| Formula | Space group | Method | Remark | Bulk over shear modulus | Longitudinal sound speed [km/s] | Transverse sound speed [km/s] | Mean sound speed [km/s] | Debye temperature [K] | Minimum lattice thermal conductivity [W/(m K)] |
|---|---|---|---|---|---|---|---|---|---|
| C14H21NO | P2_1 | r2SCAN+rVV10 | - | 2.24 | 3.87 | 2.05 | 2.29 | 344 | 1.1 |
| double perovskite LiBa2ReO6 | Fm-3m | DFT-r2SCAN | - | 1.93 | 4.78 | 2.64 | 2.95 | 369 | 0.99 |
| CsEu2I5 | P21/c | r2SCAN+rVV10 | - | 1.90 | 2.53 | 1.41 | 1.57 | 136 | 0.25 |
| B2 Mo2 Ru1 | Pnnm | DFT-r2SCAN | metallic, and in good metals electrons carry most of the heat | 1.92 | 7.54 | 4.18 | 4.66 | 624 | 1.8 |
| B3 O9 Rb1 Zn4 | P2/c | DFT-r2SCAN | - | 2.58 | 4.87 | 2.46 | 2.76 | 351 | 1.0 |
| Cu1 Ir2 O6 | P4_2/mnm | DFT-r2SCAN | - | 2.92 | 6.03 | 2.92 | 3.29 | 449 | 1.4 |
| N1 P2 Sc6 | P2_1/c | DFT-r2SCAN | metallic, and in good metals electrons carry most of the heat | 1.50 | 7.08 | 4.21 | 4.66 | 528 | 1.2 |
| LaSi2P6 | Cmc21 | DFT-r2SCAN | - | 1.60 | 5.99 | 3.49 | 3.88 | 418 | 0.95 |
| Co1 In5 Pr1 | P4/mmm | DFT-r2SCAN | metallic, and in good metals electrons carry most of the heat | 1.67 | 3.91 | 2.26 | 2.50 | 262 | 0.58 |
| Al3 C3 Er1 | P6_3/mmc | DFT-r2SCAN | - | 1.14 | 8.25 | 5.25 | 5.77 | 744 | 2.0 |
| B2 Ba3 N4 | P2_12_12_1 | DFT-r2SCAN | - | 2.59 | 4.39 | 2.22 | 2.49 | 276 | 0.68 |
| Ag2S2O7 | P-1 | DFT-r2SCAN | - | 4.12 | 3.57 | 1.53 | 1.73 | 217 | 0.65 |